Calculated properties

We ran B2GP-PLYP-D3(BJ)//ωB97X-D3(BJ) on the gas-phase dissociative electron attachment e⁻ + Me2CO → CH3C(O)CH2 + H⁻ (parent molecule: acetone) (remark: not checked against measurements) and found that its thermodynamic threshold energy at 0 K is 3.53 eV.